First-principles data

When bond cleavage in N2H4* yielding NH2NH* and H* on the (211) facet of Ir after preadsorption of 1.6 C5H4Et per nm² (1.82 nm² of surface per periodic cell) is calculated with harmonic transition-state theory on optB88-vdW//rev-vdW-DF2 (remark: the same calculation in rev-vdW-DF2 missed its lab check on clean surfaces' barriers; any barrier to entering the layer is left out), the log10 γ (reaction probability per gas-phase collision with the surface, no blocking by the layer, 300 °C) is 0.0. We ran HISS on the C vacancy (V_C) near the SiO2/4H-SiC(1-100) interface (depth 0.2 Å on the 4H-SiC side of interface 2, 1O+3Si coordination) (remark: one site in one model; shallow levels aren't counted; the defect moves or rebonds away from this site; includes a wider rearrangement of the stack) and found that its favoured charge state with the Fermi energy at the 4H-SiC VBM is 2 e and its q(E_F = E_C), 4H-SiC is 0.00 e. When an ordered monolayer of the thiol C10H5F17S (R-SH → RS* + ½ H2, R = 1H,1H,2H,2H-perfluorodecyl) on clean Ti(0001) (1-molecule cell, 3.37 molecules/nm²) is calculated with optB88-vdW on rev-vdW-DF2 geometries (remark: not checked against measurements; r2SCAN+rVV10's magnetism here may be an artefact; noisy by about 0.05 eV), the bare-surface work function Φ_0 is 4.58 eV. We ran r2SCAN meta-GGA on Y/Ta-codoped Hf0.5Zr0.5O2 in the antipolar Pbca phase, 6.25 cation% Y and 6.25 cation% Ta (epitaxial constraint: polar phase (001), biaxial strain +2%, orientation of lowest energy for this phase, 1 SQS, Hf14Zr14Y2Ta2O64) (remark: not checked against measurements) and found that its shortest cell edge in the pseudocubic setting is 4.957 Å, its median of the three pseudocubic lattice parameters is 5.162 Å and its largest of the three pseudocubic cell lengths is 5.378 Å. When tetragonal (P42/nmc) HfO2 with La on 12.5% of the cation sites and compensating vacancies on 3.12% of the O sites, with the dopants filling adjacent cation planes in turn, normal to the polar phase's a axis (stress-free, Hf28La4O62 cell) is calculated with DFT (PBEsol) (remark: not checked against measurements; the tetragonal cell is distorted, and is tetragonal only on average), the shortest cell edge in the pseudocubic setting is 5.114 Å, the median of the three pseudocubic lattice parameters is 5.157 Å and the largest of the three pseudocubic cell lengths is 5.169 Å. When the aqueous oxidation of the Ge-Sn bond of GeH2(OH)-SnH3 (a cluster model of GeSn) by peracetic acid (3 further explicit waters, etchant at 1 mol/L, one-step oxidation) is calculated with PBE0-D3(BJ)/SMD//B3LYP-D4 (remark: this method missed its lab check), the G_TS − G_reactants (separated reactants) for forming Ge-O and Sn-O, breaking Ge-Sn and O-O and transferring H, at 25 °C is 107.6 kJ mol⁻¹. When a complex of an O vacancy defect and a Hf-for-Ga substitution in monoclinic Ga2O3 (on the 6-fold O-coordinated Ga site (mean Ga–O 2.00 Å) and the 4-fold Ga-coordinated O site (mean O–Ga 2.01 Å), magnetic moment 1 μB in the +2 charge state and 0 μB in the +1 state, metastable configuration for charges +2 and +1) is calculated with HISS + one-dimensional multiphonon theory with HSE06 coupling (remark: one charge is never the lowest (negative U); the pair isn't bound at some charges; from an extrapolated curve; such values missed their lab check badly, and real capture can be far faster), the direct NMP electron capture cross section, 300 K, charge state +2 is 7.5e-15 cm². When an O atom (of a hydroxyl; neighbours In at 2.07 Å (which has 6 O), In at 2.17 Å (5 O); H at 0.979 Å; 0.98 Å from the defect) at interstitial H (charge +1; as a hydroxyl; nearest metals In at 2.5 Å, In at 2.5 Å, In at 2.7 Å, Zn at 3.0 Å and In at 3.3 Å) in non-crystalline In–Ga–Zn oxide with [In]:[Ga]:[Zn] = 2:1:2 is calculated with LAK with a full core hole on r²SCAN geometries (remark: such values missed their lab check; a learned potential made the glass), the O K-edge onset energy relative to that of the same atom in the defect-free cell is 1.89 eV and the E_centroid(with defect) − E_centroid(without defect) for the same atom's O K-edge absorption is 0.95 eV. When the reaction HiPr-amd* → iPr-amd* + H* on Al/Cu-terminated θ-CuAl2(101) (HiPr-amd: N,N'-diisopropylacetamidine, iPr-amd: N,N'-diisopropylacetamidinate) is calculated with r²SCAN+rVV10//rev-vdW-DF2 (remark: the same calculation in rev-vdW-DF2 missed its lab check), the energy barrier for the surface reaction from the adsorbed initial state is 0.97 eV and the apparent activation energy relative to the gas-phase reactant is -0.74 eV. We ran r²SCAN+rVV10 on rev-vdW-DF2 geometries on an ordered monolayer of the phosphonic acid C11H23O3P (R-PO(OH)2 → RPO3H* + H*, R = undec-10-enyl, H* on a surface anion) on bare monoclinic WO3(001) (3.69 molecules per nm², 2 per cell) (remark: this kind of calculation missed its lab check; such changes were mostly too negative; protons moved, so the layer isn't quite the equation's product) and found that its work function shift ΔΦ on coating (vacuum-level step, excluding band bending) is -1.77 eV. We ran RPBE-D3(0) on r²SCAN+rVV10 geometries on one Ar atom on free-standing monolayer h-BN with a 16-atom hole (four rings, fused as in pyrene) whose 10 rim atoms each carry one H (relaxed defect asymmetric between its two sides, one designated the upper) (remark: r2SCAN+rVV10 missed its lab check on the few such cases measured) and found that its adsorption energy (in its physisorption well on the way in from above, negative if bound) is -0.125 eV. We ran r2SCAN meta-GGA on vacancy-mediated Hf diffusion in NbB2 (P6/mmm) (substitutional on the Nb site, paired with V_Nb) (remark: this method missed its lab check; the ideal crystal is unstable in this method) and found that its diffusion activation energy at constant vacancy concentration is 6.25 eV. When an In atom (bonded to 6 O; 3.84 Å from the defect) at an O vacancy holding one H (charge +1; as H on metal; the missing O was bonded to 2 In and 1 Zn; nearest metals Zn at 1.8 Å, In at 2.1 Å, In at 2.6 Å, In at 3.7 Å and Zn at 3.8 Å) in a-InZnO (In:Zn = 2:1) is calculated with r2SCAN meta-GGA (remark: such values missed their lab check, which had only other elements; a learned potential made the glass; includes a lasting rearrangement of the glass), the indium-115 quadrupolar coupling C_Q is 127 MHz and the asymmetry η_Q of the quadrupole coupling tensor is 0.86. We ran HSE06 hybrid DFT on an extra oxygen atom in an interstitial position near the boundary between Al2O3 (amorphous) and In2O3(001) (bixbyite) (layer: amorphous Al2O3, distance from interface 1: 5.0 Å, bonded atoms: 2 Al + 1 O (charge 0), 3 Al (charge -2)) (remark: one site in one model) and found that its integrated spin density in charge state 0 is 0.00 Bohr magnetons, its closest-neighbor bond length of the O atom, to another O, charge state 0 is 1.436 Å and its IAO charge of the O atom, charge state 0 is -0.44 e. When Be at a substitutional site in cubic diamond (C) (charge +1, spin 3/2, about Td symmetry, nucleus: C with 4 C at 1.53 to 1.54 Å, 5.05 Å from the atom with the most spin, mean of 12 alike) is calculated with r²SCAN on HSE06 geometries (remark: in a test radical the isotropic part was over 25% off the all-electron value), the isotropic HFCC for ¹³C is 0.66 MHz and the b(¹³C) (where A∥ = a + 2b) is 0.56 MHz. When interstitial Ru in MgAl2O4 spinel (Fd-3m) is calculated with r2SCAN meta-GGA, the r_min(Ru–O), charge state q = +5 is 1.90 Å, the r_min(Ru–O), charge state q = +3 is 2.01 Å, the r_min(Ru–O), charge state q = +2 is 2.06 Å, the r_min(Ru–O), charge state q = +1 is 2.07 Å, the r_min(Ru–O), charge state q = -1 is 2.07 Å and the r_min(Ru–O), charge state q = -2 is 2.08 Å. When the WO2Cl2 + CH3CH2OH → WO2(CH3CH2O)Cl + HCl protolysis transition state in the gas phase (on the singlet potential energy surface) is calculated with ωB97X-D3(BJ), the modulus of the imaginary frequency ω‡ is 652 1/cm and the Hirshfeld charge of the first reactant fragment is -0.13 e. We ran r²SCAN+rVV10 on a surface Si atom (bonded to N and Si, and to F and N of the adsorbate; 0.4 Å below the adsorbate-free surface's top heavy atom) beside reacted NF3 (split into N (on Si) and 3 × F (on Si)) on Si(100)-(2×1) with every dimer capped by one NH2 and one H, the NH2 groups aligned on one side of the row (surface concentration Γ = 0.85 nm⁻²) (remark: other products may be lower) and found that its length of the Si–N bond is 1.69 Å, its interatomic distance between bonded Si atoms is 2.41 Å, its distance from surface Si to the bonded F atom of the adsorbate is 1.62 Å and its distance from surface Si to the bonded N atom of the adsorbate is 1.77 Å. We ran r2SCAN meta-GGA on a near-interface H interstitial at coherently strained In0.5Ga0.5P on GaAs(001) (GaAs side of interface 1 at 7.1 Å, 1 As + 1 Ga bonded (q = +1) and 1 Ga bonded (q = -1)) (remark: one site in one model; shallow levels aren't counted) and found that its thermodynamically stable charge state for E_F at the GaAs valence band maximum is 1 e and its stable charge state for the Fermi level at the GaAs conduction band minimum is -1 e. We ran r²SCAN+rVV10 on a polar orthorhombic Hf0.5Zr0.5O2(111) thin film (space group Pca2_1) with platinum (111) top and bottom electrodes shorted together (6 cation planes thick, ordered alloy, fcc Pt strained to fit the film, abrupt single-domain model, polarization counted from cubic fluorite, with 1 O added for each outermost cation at its top interface, polarized toward the top interface, at the interface that the polarization points toward) (remark: not checked against measurements; an electrode reconstructed) and found that its N_contacts/A for Zr(film)–Pt(electrode) is 4.4 per nm², its shortest distance from a film zirconium atom to an electrode platinum atom is 3.36 Å and its mean separation of film Zr and electrode Pt atoms in contact across the interface is 3.52 Å. We ran r2SCAN meta-GGA on Ru substituting for Co at the coincidence interface of Si-terminated CoSi2(111) with Ru(0001) (most open Co site, substitutional, solute density 1 per 0.86 nm², matching ratio 7:13 surface cells, θ = 5.2°, Ru strain of 2% and 2%) (remark: not checked against measurements; an idealized interface, with no sites tried inside the Ru) and found that its E_seg relative to a substitutional site in bulk CoSi2 (negative if bound) is -1.37 eV. When an ordered monolayer of the amine C18H39N (R-NH2 → RNH2*, R = octadecyl) on clean Rh(111) (1-molecule cell, 5.36 molecules/nm²) is calculated with rev-vdW-DF2, the N_gauche in the tails is 0 per cell, the mean molecule–substrate bond count is 1 per molecule and the distance from the adsorbed molecule's N to the surface Rh it is bonded to is 2.16 Å. We ran r²SCAN with half a core hole on an O atom (neighbours Ga at 1.86 Å (which has 3 O), Zn at 1.99 Å (4 O), In at 2.09 Å (5 O); 2.78 Å from the defect) at an O vacancy (charge 0; the missing O was bonded to 2 Ga and 1 Zn; nearest metals Ga at 1.3 Å, Ga at 1.5 Å, Zn at 3.1 Å, Ga at 3.9 Å and In at 3.9 Å) in low-density amorphous structure of InGaZnO4 at 5.24 grams per cubic centimetre (remark: such values missed their lab check; a learned potential made the glass) and found that its O K-edge onset energy relative to that of the same atom in the defect-free cell is -0.45 eV and its E_centroid(with defect) − E_centroid(without defect) for the same atom's O K-edge absorption is -0.23 eV. We ran TASK on O_i point defect near the interface of a-HfO2 on a-InGaZn4O7 (layer: amorphous HfO2, distance from interface 1: 2.4 Å, bonded atoms: 3 Hf + 1 O (charge +2), 4 Hf (charge -2)) (remark: one site in one model; a metastable level in HSE06; includes a wider rearrangement of the stack; the defect moves or rebonds away from this site; not converged with the cell's size; the same calculation in HSE06 missed its lab check) and found that its (0/-1) charge transition level above the VBM of amorphous InGaZn4O7 is 1.95 eV. When the gas-phase protolysis MoCp2Cl2 + N2H4 → Mo(NH2NH)Cp2Cl + HCl is calculated with PW6B95-D3(BJ)//ωB97X-D3(BJ) (remark: the same calculation in ωB97M-V missed its lab check on activation energies), the enthalpy of the singlet transition state for step 1 of 2 relative to the separated reactants at 298 K is 87.7 kJ mol⁻¹. When the reaction of TiBr3I with HI to form TiBr2I2 and HBr in the gas phase is calculated with CCSD(T)//ωB97X-D3(BJ) (remark: the same calculation in ωB97M-V missed its lab check on transition metals' reaction enthalpies), the H(products) − H(reactants) at 298 K is 6.4 kJ mol⁻¹. When the band of the antisymmetric deformation of CH3 bonded to Si (the lower in wavenumber of 2 such; 5 modes per cell) at the reacting site after the step SiMe3Cl → SiMe3* + Cl* on clean α-Al2O3(0001) surface (cell covering 1.4 square nanometres) is calculated with DFT (PBEsol) (remark: not checked against measurements; other bonds also changed, which the equation doesn't show; the product may have lower forms; rough, from few k-points), the IR intensity per cell summed over both in-plane directions is 17 km/mol. We ran rev-vdW-DF2 on an ordered monolayer of the thiol C12H26S (R-SH → RS* + ½ H2, R = dodecyl) on bare WC(0001), ending in W (2-molecule cell, 5.47 molecules/nm²) and found that its N_gauche in the tails is 0 per cell, its mean molecule–substrate bond count is 3 per molecule and its mean molecule–substrate sulfur–tungsten bond distance is 2.46 Å. We ran RPBE on r²SCAN geometries on the recoil ejection of NH from the surface of initially bare β-Si3N4(10-10), then modified (added HF: 0.8 per nm²) (recoil group: whole NH, direction: outward normal, N-Si bonds to surface: 2, depth of group's N below highest atom: 2.06 Å, cell: 1.32 nm², temperature: 0 K) (remark: not checked against measurements) and found that its E_removal (neutral NH to infinite separation, unrelaxed) is 6.30 eV. We ran r2SCAN meta-GGA on an additional B atom in a-Ti35Al15N50 (in one cell, at the most stable site, with nearby atoms N 1.52, Al 2.17, Ti 2.28, Ti 2.45, Ti 2.56, Ti 2.57, Ti 2.67 Å away, without zero-point energy) (remark: not checked against measurements; a most stable site has a host atom moved to another place, and a lower one may have been missed; a learned potential made the glass) and found that its minimum solution energy over sites, per atom, relative to α-rhombohedral B is 0.14 eV. We ran r2SCAN meta-GGA on Mg_Al at the Σ5 (310)[001] STGB in L1₂ Al3Sc (solute on the Al site 2.5 Å away from the interface plane, boundary area of 1.06 nm² per solute atom) (remark: not checked against measurements) and found that its E_seg relative to a substitutional site in bulk Al3Sc (negative if bound) is -0.09 eV. We ran HSE06 hybrid DFT on a vanadium-for-B substitution in BN (F-43m) (overall spin moment 1 μB when the defect charge is +1, 2 μB when it is 0) and found that its generalised configuration coordinate offset ΔQ between the +1 and 0 charge states is 0.52 amu^½ Å and its largest atom displacement on changing charge state, +1/0 is 0.05 Å.